With revPBE, we obtain for LaIrGe3 [I4mm, #107] (remark: doubtful: it includes the strain energy of another functional's geometry) a formation enthalpy of -0.65 eV/atom.